First-principles data

r2SCAN+rVV10 gives Pt(MeCp)Me3 adsorbed on bare θ-TaN(0001), ending in Ta (undissociated, 1.12 molecules/nm²) (remark: partly dissociated, with a bond stretched by over 18%; the surface is metastable, as it has a lower form; at best metastable, as a reacted form is lower in r2SCAN+rVV10) an E_def(surface) of 0.54 eV, an E_def(adsorbate) of 8.97 eV, an interaction energy between the deformed adsorbate and the deformed surface of -15.91 eV and a dispersion component of the adsorption energy from the nonlocal correlation functional of -1.31 eV.
r2SCAN predicts that a Li-on-Ga substitution next to a N-on-O substitution in monoclinic Ga2O3 (charge +3, at a 4-fold site of Ga and a 3-fold site of O, C1 symmetry, atom: the defect's N, with 2 O, 1 Ga and 1 Li as neighbours) has a largest principal self-force constant with all other atoms frozen of 64.0 eV/Å², a second-largest eigenvalue of the single-atom Hessian (all other atoms frozen) of 53.0 eV/Å² and a minimum principal value of the onsite force-constant tensor Φii (all other atoms clamped) of 6.01 eV/Å².
r2SCAN+rVV10 gives an Al atom (bonded to C and 2 Cl, and to 3 O of the surface) of intact adsorbed AlMeCl2 on bare alpha-Al2O3 (0001) (coverage 0.73 × 10¹⁴ cm⁻²) an Al-C bond distance of 2.16 Å, a shortest Al-Cl bond distance of 2.42 Å, a longest Al–Cl bond length of 2.43 Å, a distance from Al to the nearest surface O atom of 1.86 Å, a longest Al–O(surf) bond length of 1.94 Å and a height h above the top non-H atom of the adsorbate-free slab of 1.1 Å.
HSE06 on r2SCAN geometries predicts that an In atom (with a share of the trapped electrons; neighbours O at 2.19, 2.26, 2.28, 2.33 and 2.39 Å; nearest metal Zn at 2.76 Å; 1.8 Å from the defect) at an O vacancy (charge 0; the missing O was bonded to 1 In and 2 Zn; nearest metals Zn at 1.8 Å, In at 1.8 Å, Zn at 1.8 Å, In at 3.4 Å and In at 3.4 Å) in amorphous In-Ga-Zn oxide (In:Ga:Zn = 1:3:2) (remark: such values missed their lab check, which had only other elements; a learned potential made the glass; the sign means little, as η is near 1) has a ¹¹⁵In quadrupolar coupling constant C_Q of -223 MHz and an asymmetry ηQ of the quadrupole coupling tensor of 0.96.
HSE06 predicts that a Li-on-Mg substitution next to a Sc-on-Mg substitution in MgO (charge +1, spin 1/2, about Cs symmetry, nucleus: O with 5 Mg at 2.06 to 2.11 Å and 1 Li at 2.07 Å, 2.99 Å from the atom with the most spin, mean of 2 alike) (remark: HSE06, which gave the structure, may spread the hole too far) has a local p-channel spin population (PAW-sphere projection) of 0.050 electrons.
rev-vdW-DF2 gives AlCl3(ads) → AlCl2(ads) + Cl(ads) on Al-terminated Al3Ta(110) at an Cl precoverage of 8.6 nm⁻² (slab area 1.4 × 10⁻¹⁴ cm² per cell) (remark: this method missed its lab check on clean surfaces' barriers; the surface itself rearranges; the layer rearranges into a higher form than its reference, and a lower one may exist; an adsorbed state may be short-lived; the layer has a lower arrangement that the search missed; the barrier may be far too high, as the path may not begin at the reactant's lowest pose; may include a further rebuilding of the surface; no saddle, and the path may rise further) a barrier along the proposed path, relative to the adsorbed reactant of 1.08 eV.
r2SCAN+rVV10 gives the reaction Si-H + CH3OH → Si-OCH3 + H2 of one molecule with one Si-H bond in hydrogenated amorphous silicon (a-Si:H) containing 10% hydrogen (H12Si108 supercell) (at one 1.49 Å bond picked as typical, with the attacked Si bonded to 1 H and 3 Si, and the leaving H to 1 Si, with the molecule beside it, before it reacts) (remark: a learned potential made the glass) a r(Si_attacked–H_leaving) of 1.50 Å, a distance between the attacked Si and the O of the molecule of 3.87 Å, an O–H distance (O from the molecule, H the transferred atom) of 0.97 Å and a H–H distance between the leaving and transferred atoms of 2.11 Å.
rev-vdW-DF2//r2SCAN+rVV10 gives the reaction SiCl4 → SiCl3* + Cl* (dissociative adsorption) on uncovered TiN(100) surface (slab model with a 1.16 nm² lateral cell) (remark: not checked against measurements) an E_ads of the unreacted molecule (negative = bound) of -1.91 eV, an E(product) − E(separated reactants) of -2.17 eV and an E_rxn at the most stable site found (product vs. separated reactants) of -2.38 eV.
r2SCAN+rVV10//rev-vdW-DF2 gives the reaction Ru(EtCp)(dmpd)* → Ru(CH3C(CH)CHC(CH2)CH3)(EtCp)* + H* on Ru(10-15) precovered with 5.9 NH per nm² (1.69 nm² cell, dmpd: 2,4-dimethylpentadienyl) (remark: the same calculation in rev-vdW-DF2 missed its lab check on clean surfaces' barriers; the layer rearranges into a higher form than its reference, and a lower one may exist; the search may have missed a lower arrangement of the layer) a barrier height from the adsorbed reactant to the transition state of 0.20 eV, a transition-state level on the energy profile, with the gas-phase reactant as zero of -2.18 eV and a change in apparent activation energy relative to the clean surface, both measured from the gas phase of 2.16 eV.
DD-PBE0 on HSE06 geometries gives an Al-on-Si substitution next to a Ti-on-Hf substitution in hafnon (HfSiO4) (charge 0, spin 1/2, about Cs symmetry, nucleus: O with 1 Al at 1.83 Å, 1 Ti at 2.12 Å and 1 Hf at 2.41 Å, with the most spin) a ¹⁷O hyperfine coupling (Axx + Ayy + Azz)/3 of -52.4 MHz, an anisotropic part b of the ¹⁷O hyperfine interaction (A∥ = a_iso + 2b) of -130 MHz, an e²qQ/h for ¹⁷O of -14.7 MHz and a net spin within the atom's Voronoi cell of 0.886 electrons.
rev-vdW-DF2 predicts that Si2Cl6 on CO-covered, Si-terminated NiSi2(111) (CO coverage 5.2 nm⁻²) (slab area 1.15 × 10⁻¹⁴ cm² per cell) has a length of the longest Cl-Si bond within the adsorbed species of 2.06 Å and an intra-adsorbate Si–Si bond length of 2.34 Å.
DD-RSH-CAM predicts that a Cu-on-Al substitution in luzonite Ga3AlAs4 (space group #215) (ordered alloy) (remark: this method missed its lab check on levels) has a zero-phonon line (ZPL) for electron capture at q = -1 of 0.77 eV, a relaxation energy for electron capture in charge state -1 of 0.18 eV, a mean phonon energy ħω for electron capture at q = -1 of 20 meV, a S (Huang–Rhys, lower bound) for e⁻ capture at q = -1 of 9.0, a classical ΔEb for nonradiative electron capture at charge -1 of 0.47 eV and an Eem (radiative e⁻ capture, initial charge -1) of 0.59 eV.
optB88-vdW//rev-vdW-DF2 predicts that CH2CHCHC adsorbed on Al-terminated Ni2Al3(10-11) (remark: the same calculation in rev-vdW-DF2 missed its lab check) has a formation energy w.r.t. CH4(g) + H2(g) of 3.19 eV.
r2SCAN gives a Ga atom (bonded to 4 O; 3.69 Å from the defect) at an O vacancy holding two H (charge 0; as two H on metals; the missing O was bonded to 1 Ga and 3 Zn; nearest metals Zn at 1.6 Å, Ga at 2.0 Å, Zn at 2.2 Å, Zn at 2.3 Å and Ga at 3.3 Å) in amorphous gallium zinc oxide with an atomic Ga:Zn ratio of 1:5 (remark: not checked against measurements; a learned potential made the glass; with the core hole its sign may differ) an initial-state chemical shift of the Ga 1s binding energy from its mean in the defect-free film of 0.03 eV and a ΔEB(Ga 1s, initial state) with respect to the same site in the defect-free cell of -0.12 eV.
PBEsol on r2SCAN geometries gives solute Ni atoms in NbN (space group #187) (chemical-potential range limited by precipitation of the pure elements or by vacancies forming spontaneously, without other compounds as competing phases) (remark: the same calculation in r2SCAN missed its lab check) an equilibrium activation energy Q for diffusion via Nb vacancies in the Nb-rich limit, measured from its lowest-energy site of 5.99 eV, an equilibrium Ea for N-vacancy-assisted diffusion from the ground-state site, Nb-rich of 4.81 eV, an equilibrium Ea for Nb-vacancy-assisted diffusion from the ground-state site, N-rich of 3.32 eV and an equilibrium activation energy Q for diffusion via N vacancies in the N-rich limit, measured from its lowest-energy site of 12.80 eV.
r2SCAN with HSE06 band edges gives a Hf-on-Zr substitution in tetragonal ZrO2 (remark: a further charge may be stable) an only stable charge state q of 0.00 e.
r2SCAN on HSE06 geometries gives a Be-on-Ga substitution next to an In-on-Ga substitution in GaN (charge state 0, total spin 1/2, approximate point group C1) a total net spin on beryllium atoms of 0.00 electrons, a total net spin on gallium atoms of -0.02 electrons, a total net spin on indium atoms of 0.00 electrons and a total net spin on nitrogen atoms of 1.02 electrons.
rev-vdW-DF2 gives the band of the O-H stretch of hydrogen-bonded OH bonded to Si (the higher in wavenumber of 2 such; one mode per cell) at the reacting site after the step (O)2Hf(NEtMe)2* + H2O → (O)2Hf(NEtMe)(OH)* + HNEtMe (earlier: Hf(NEtMe)4 binds at O-H and loses NEtMe as HNEtMe, then the grafted group loses NEtMe as HNEtMe to another O-H) on a-SiO2 surface at a coverage of 4.1 OH/nm² (computational cell 1.5 nm² in area) (remark: one small patch, and a learned potential made the glass; the product may have lower forms) an average length of the stretching bonds of 0.987 Å.
optB86b-vdW on r2SCAN geometries gives solute Rh atoms in Ti5Si3 (space group #193) (chemical-potential range limited by precipitation of the pure elements or by vacancies forming spontaneously, without other compounds as competing phases) (remark: the same calculation in r2SCAN missed its lab check) an equilibrium activation energy Q for diffusion via Ti vacancies in the Ti-rich limit, measured from its lowest-energy site of 6.23 eV and an equilibrium Ea for Ti-vacancy-assisted diffusion from the ground-state site, Si-rich of 4.03 eV.
ωB97M-V//ωB97X-D3(BJ) gives the gas-phase reaction Hf(MeCp)2(CH3)2 + Si(O)(OSiH3)2 → Hf(OSi(OSiH3)2(cyclo[C(CH3)CHCHCHCH]))(MeCp)(CH3)2 (second reactant: a molecular model of a silanone, which is an Si=O; surface modeled: silica) (remark: not checked against measurements; a lower saddle may exist) an enthalpy of activation at 298 K (singlet pathway, from separated reactants) of 11.5 kJ/mol.
r2SCAN gives an In atom (with a share of the trapped electrons; neighbours O at 2.19, 2.23, 2.27 and 2.29 Å; nearest metal In at 3.10 Å; 3.23 Å from the defect) at interstitial H (charge -1; as a hydroxyl; nearest metals In at 2.7 Å, In at 2.8 Å, Zn at 2.9 Å, In at 3.2 Å and In at 3.3 Å) in amorphous oxide with a metal composition of In:Ga:Zn = 10:1:1 (remark: a learned potential made the glass; it may ionize in a larger cell; metals trap two of the electrons, and in HSE06 such forms are almost never as stable as charge +1) a Δns in the atomic sphere relative to the same atom without the defect of 0.10.
r2SCAN predicts that B diffusion along the Σ9 (221)[1-10] symmetric tilt grain boundary in bcc Mo (remark: this method missed its lab check) has a substitutional boron energy relative to the most stable boron state there of 0.31 eV and an excess energy of B on an interstitial site over the most favorable B configuration there of 0.00 eV.
r2SCAN gives an O atom (bonded to 3 In; to 4 In without the defect; 3.74 Å from the defect) at interstitial H (charge +1; as a hydroxyl; nearest metals Ga at 2.4 Å, Zn at 2.5 Å, Ga at 2.7 Å, Zn at 2.8 Å and In at 2.9 Å) in amorphous oxide with a metal composition of In:Ga:Zn = 1:1:2 (remark: such values missed their lab check; a learned potential made the glass) a NQCC C_Q for ¹⁷O of -3.70 MHz and an asymmetry ηQ of the quadrupole coupling tensor of 0.80.
rev-vdW-DF2//r2SCAN+rVV10 gives the reaction O-H* + SiMe3(NMe2) → O-SiMe3* + HNMe2 (first ligand exchange) on anatase TiO2(001) with a terminal hydroxyl coverage of 4.7 OH/nm² (slab model with a 1.28 nm² lateral cell) (remark: r2SCAN+rVV10 missed its lab check on barriers; a barrierless path may exist; a higher saddle may lie on the way; a lower path may exist; the saddle covers only a later part of the step; the saddle covers only part of the step) a reverse activation energy from the adsorbed products of 0.93 eV.
r2SCAN+rVV10 gives a loss peak (mostly the Si-H stretch of SiH bonded to three Si) in the infrared difference spectrum (after less before, reacting groups only, field normal to the surface, 20 cm-1 line width) of the step Si-H* + Ir(acac)3 → Si-Ir(acac)2* + Hacac on dimerized Si(100) slab (2×1 reconstruction, one terminal H per dimer atom) (computational cell 1.2 nm² in area) (remark: not checked against measurements; the product may have lower forms) a decrease in IR intensity per cell (single-line equivalent, matched by peak height) of 88 km/mol.
RPBE//r2SCAN+rVV10 predicts that the etch reaction AlF3(s) + PEt3(g) → AlF3(PEt3)(g) of bulk AlF3 (space group R-3c) (remark: only r2SCAN+rVV10 has a lab check's verdict) has an overall reaction energy, normalized per atom removed of 0.46 eV.
rev-vdW-DF2 gives SiH4 adsorbed on Si-terminated Mo3Si(110) precovered with 3.7 N(CH3)2 per nm² (1.35 nm² cell) (remark: the search may have missed a lower arrangement of the layer) a Bader charge on the adsorbate (net) of -0.39 e, a Δφ on adsorption of 0.28 eV and a highest harmonic vibrational frequency of the adsorbate of 2048 cm^-1.
r2SCAN+rVV10 predicts that the etch step *GeCl2 + HCl(g) → *GeCl2-Cl + H (on 1 O) (HCl splitting its H-Cl bond; once the site has reacted with 2 HCl) on bare (110)-oriented rutile GeO2 surface (simulation box with 1.07 nm² in-plane area) (remark: not checked against measurements; sensitive to the slab's thickness) has an Ea (from the adsorbed state) of 1.18 eV, an E(TS) − E(separated reactants) of 0.63 eV and an overall energy barrier (largest rise from any state to a later one) of 1.18 eV.
r2SCAN predicts that a Zn atom (bonded to 4 O; 3.62 Å from the defect) at an O vacancy with one H 2.2 Å away (charge -1; as H on metal; the missing O was bonded to 2 Ga and 1 Zn; the metals nearest to the vacant site are Ga at 1.6 Å, Ga at 1.6 Å, Zn at 2.1 Å, Ga at 3.2 Å and Zn at 3.4 Å) in melt-quenched amorphous InGaZnO4 (quench rate 3 K/ps) (remark: such values missed their lab check; a learned potential made the glass; metals trap two of the electrons, and in HSE06 such forms are almost never as stable as charge +1) has a ⁶⁷Zn quadrupolar coupling constant C_Q of 13.7 MHz and an asymmetry ηQ of the quadrupole coupling tensor of 0.42.
r2SCAN predicts that Li migration by the vacancy mechanism in Zr (space group P63/mmc) (on Zr's site, paired with a vacancy of Zr) has a transition-state lithium magnetic moment of 0 μ_B, a defect relaxation volume in the saddle-point configuration of -13.0 Å3 and a nearest lithium-zirconium distance at the transition state of 2.90 Å.
r2SCAN+rVV10 predicts that Na/Nb co-doped BaTiO3 perovskite (1 Na replacing Ba and 1 Nb replacing Ti per 8 f.u.) (R3m, one SQS, σij = 0) (remark: not checked against measurements) has an average length of the bonds to niobium of 1.993 Å, a shortest Nb bond length of 1.952 Å, an effective coordination number of Nb of 5.9, a largest Nb displacement magnitude u_max from ideal positions of 0.11 Å and a largest O displacement magnitude u_max from ideal positions of 0.04 Å.
r2SCAN+rVV10//rev-vdW-DF2 gives COOH adsorbed on Rh(111) precovered with 2.5 Me-amd per nm² (1.57 nm² cell, Me-amd: N,N'-dimethylacetamidinate) (remark: the same calculation in rev-vdW-DF2 missed its lab check on clean surfaces; the slab's lower magnetic state isn't used; the clean surface's cell may differ in width) an adsorption energy relative to that on the clean surface (positive = destabilized) of -0.32 eV.